FeMg₂AsO₆ (R3, no. 146), at 300 kelvin | r²SCAN+U | lattice thermal conductivity κ_L of an individual 100 nm crystallite along the a axis 7.7 W/m-K | b-axis κ_ph within one 100 nm crystallite 7.7 W/m-K | lattice thermal conductivity κ_L of an individual 100 nm crystallite along the c axis 7.0 W/m-K
Ca4Se3S (P2/c), at 600 K | r²SCAN+rVV10 | lattice thermal conductivity κ_L of an individual 100 nm crystallite along the a axis 3.1 W/m-K | b-axis κ_ph within one 100 nm crystallite 3.0 W/m-K | lattice thermal conductivity κ_L of an individual 100 nm crystallite along the c axis 3.2 W/m-K
GeP₂Se₆ (R3, no. 146), at 600 kelvin | r²SCAN+rVV10 | lattice thermal conductivity κ_L of an individual 100 nm crystallite along the a axis 1.4 W/m-K | b-axis κ_ph within one 100 nm crystallite 1.4 W/m-K | lattice thermal conductivity κ_L of an individual 100 nm crystallite along the c axis 0.37 W/m-K
ReCl₃ (R-3m, no. 166), at 300 kelvin | r²SCAN+rVV10 | lattice thermal conductivity κ_L of an individual 100 nm crystallite along the a axis 0.80 W/m-K | b-axis κ_ph within one 100 nm crystallite 0.80 W/m-K | lattice thermal conductivity κ_L of an individual 100 nm crystallite along the c axis 0.46 W/m-K
Na2BeSe2 (Ibam), at 300 K | r²SCAN | lattice thermal conductivity κ_L of an individual 100 nm crystallite along the a axis 1.3 W/m-K | b-axis κ_ph within one 100 nm crystallite 1.0 W/m-K | lattice thermal conductivity κ_L of an individual 100 nm crystallite along the c axis 2.1 W/m-K
HoAsO₄ (I4₁/amd, no. 141), at 300 kelvin | r²SCAN | lattice thermal conductivity κ_L of an individual 100 nm crystallite along the a axis 6.3 W/m-K | b-axis κ_ph within one 100 nm crystallite 6.3 W/m-K | lattice thermal conductivity κ_L of an individual 100 nm crystallite along the c axis 7.7 W/m-K
GaGeSe (R-3m, no. 166), at 300 kelvin | r²SCAN+rVV10 | lattice thermal conductivity κ_L of an individual 100 nm crystallite along the a axis 10 W/m-K | b-axis κ_ph within one 100 nm crystallite 10 W/m-K | lattice thermal conductivity κ_L of an individual 100 nm crystallite along the c axis 0.74 W/m-K
CrAl₂O₅ (C2/c, no. 15), at 300 kelvin | r²SCAN+U | lattice thermal conductivity κ_L of an individual 100 nm crystallite along the a axis 7.8 W/m-K | b-axis κ_ph within one 100 nm crystallite 9.3 W/m-K | lattice thermal conductivity κ_L of an individual 100 nm crystallite along the c axis 11 W/m-K
Ba₃Sb₂ (P-3m1, no. 164), at 600 kelvin | r²SCAN+rVV10 | lattice thermal conductivity κ_L of an individual 100 nm crystallite along the a axis 0.53 W/m-K | b-axis κ_ph within one 100 nm crystallite 0.53 W/m-K | lattice thermal conductivity κ_L of an individual 100 nm crystallite along the c axis 0.46 W/m-K
ScLaBa₃S₆ (R-3c, no. 167), at 300 kelvin | r²SCAN+rVV10 | lattice thermal conductivity κ_L of an individual 100 nm crystallite along the a axis 1.2 W/m-K | b-axis κ_ph within one 100 nm crystallite 1.2 W/m-K | lattice thermal conductivity κ_L of an individual 100 nm crystallite along the c axis 1.8 W/m-K
Ti₂CrAl₂CuS₈ (Cm, no. 8), at 300 kelvin | r²SCAN | lattice thermal conductivity κ_L of an individual 100 nm crystallite along the a axis 3.6 W/m-K | b-axis κ_ph within one 100 nm crystallite 3.7 W/m-K | lattice thermal conductivity κ_L of an individual 100 nm crystallite along the c axis 3.7 W/m-K
TlErSe2 (R-3m), at 300 K | r²SCAN+rVV10 | lattice thermal conductivity κ_L of an individual 100 nm crystallite along the a axis 1.4 W/m-K | b-axis κ_ph within one 100 nm crystallite 1.4 W/m-K | lattice thermal conductivity κ_L of an individual 100 nm crystallite along the c axis 0.86 W/m-K